Simulation summary

[HSE06-D3(BJ)//r²SCAN+rVV10] a-HfO2 with a surface OH coverage of 6.7 per nm², reaction C5H7O2* + H2O → Hacac + OH* at a full inhibitor layer of acetylacetone (enol) (bound by Hacac + OH* → C5H7O2* + H2O; 3.3 per nm²), 1.19 nm² supercell (remark: r2SCAN+rVV10 missed its lab check on layers' densities and losses; one patch of a glass that a learned potential made; the gaseous product is hardly bound there): ΔE_rxn (separated reactants → adsorbed products) = 1.16 eV